crystal	symmetry	system	theory	remark	smallest-magnitude principal value of the ⁶⁹Ga hyperfine tensor [MHz]	intermediate-magnitude principal value of the ⁶⁹Ga hyperfine tensor [MHz]	⁶⁹Ga A-tensor eigenvalue of largest magnitude [MHz]
wurtzite gallium nitride	P63mc, no. 186	iron-on-gallium substitution neighboring an arsenic-on-nitrogen substitution, charge -1, spin 2, about C1 symmetry, nucleus: Ga with 4 N at 1.94 to 1.95 Å, 4.64 Å from the atom with the most spin	HSE06	the isotropic part lacks core polarization	14.4	14.4	17.4